| Compound | Symmetry | System | Theory | Remark | Vacancy trapping energy of interstitial sulfur neglecting zero-point energy (positive when trapping is favorable) [eV] | Trapping energy of interstitial sulfur at the vacancy (positive if trapping is favourable, including r2SCAN zero-point energy) [eV] |
|---|---|---|---|---|---|---|
| ruthenium monosilicide (RuSi) | Pm-3m | V_Ru–S complex, S next to 6 Si and 2 Ru | PBEsol on rescaled r2SCAN geometries | not checked against measurements; the small cell strains the interstitial, raising its energy | 3.84 | 3.86 |